DFT results

Task: estimate the PBEsol result for the In1 N3 Sc2(001) surface (Immm, orthorhombic) (film 4.8 angstroms in thickness).
Answer: work function 3.71 eV